DFT results

Task: estimate the DFT (PBE) result for BBeLi2 (space group F-43m, no. 216).
Answer: V/N 8.6 Å³/atom

Q: What does r2SCAN+rVV10 give for BiGaO3 (space group Cm)?
A: The enthalpy of formation is -1.74 eV atom⁻¹.

Task: estimate the DFT (PBE) result for cesium sulfide (Cs2S) (space group P4_2/mnm, no. 136).
Answer: net magnetization 0.00 μ_B/atom

Task: estimate the r2SCAN+rVV10 result for Cl14Hg7O32Si16 (space group P-1, no. 2).
Answer: V/N 18.5 Å³/atom

Task: estimate the HSE06+D3 result for BiLaOSe2 (space group P4/nmm, no. 129).
Answer: enthalpy of formation -1.88 eV atom⁻¹

Task: estimate the r2SCAN meta-GGA result for BaB2O4 (space group P212121).
Answer: clamped-ion permittivity ε∞ computed with the r2SCAN functional 2.87

Q: What does DFT (PBE) give for GeLaTi (space group I4/mmm, no. 139)?
A: The enthalpy of formation is -0.60 eV atom⁻¹.

Q: What does r2SCAN meta-GGA give for ScOs2O6 (space group P42/mnm)?
A: The largest atomic magnetic moment is 0.86 μ_B, the magnetisation μ0M is 0.00 T, the magnitude of the spin polarisation of the Fermi-level density of states is 0.0 % and the energy change from FM to the most stable non-FM ordering is -111 meV per magnetic atom.

Q: What does r2SCAN meta-GGA give for Fe4Ge3Ni4O16 (space group Pm, no. 6) (remark: the magnetic order is undecided)?
A: The largest atomic magnetic moment is 3.88 μ_B, the magnetisation μ0M is 0.75 T and the energy change from FM to the most stable non-FM ordering is -124 meV per magnetic atom.

Q: What does DD-r2SCANH with spin-orbit coupling give for K2PdSe2 (space group Immm, no. 71)?
A: The energy by which the lowest direct gap exceeds the band gap with the DD-r2SCANH functional is 0.64 eV.

Task: estimate the HSE06 hybrid DFT result for AuBr4Tl (space group C2/m, no. 12).
Answer: calculated bandgap 1.05 eV

Task: estimate the derived from the RPA on formation and cohesion (on PBEsol's orbitals) result for In2Li3 (space group R-3m, no. 166).
Answer: random-phase approximation (RPA) formation energy E_f normalized per Li atom -0.53 eV